Calculated properties

Crystal, Symmetry, System, Method, Remark, Total spin moment per cell [Bohr magnetons], Largest local spin magnetic moment μ_spin [Bohr magnetons]
In5Al2As7, P1, "Fe substituting for Al (site 2 of 2), 1 in 4", r²SCAN+rVV10, -, 5, 3.629
KNaMg₂P₂, "P4mm, no. 99", "neutral phosphorus vacancy (site 1 of 2), 24-atom supercell", PBEsol+D3(BJ), doubtful, 0.000, 0.000
KNaPH, "P3m1, no. 156", "barium incorporated on the potassium sublattice, 1/18 substitution", BEEF-vdW, doubtful, 0.459, 0.006
Ca2Al2O5, Ima2, "Bi substituting for Ca, 1 in 8", PBEsol+D3(BJ), -, 1, 0.221
MgTl₂SnS₄, "I4̄2m, no. 121", "antimony incorporated on the tin sublattice, 1/4 substitution", r²SCAN+rVV10, -, 1, 0.155
HfZrS₃Te, "P2/m, no. 10", "niobium incorporated on the hafnium sublattice (4-fold site), 1/4 substitution", HSE06+D3(BJ), doubtful, 1, 0.659
LiV3O8, P21/m, "Ge substituting for V (5-fold site), 1 in 12", PBEsol, -, 1, 0.401
Ru₂As₃P, "Pm, no. 6", "cobalt incorporated on the ruthenium sublattice (next to 5 As and 1 P), 1/8 substitution", r2SCAN, -, 1, 0.896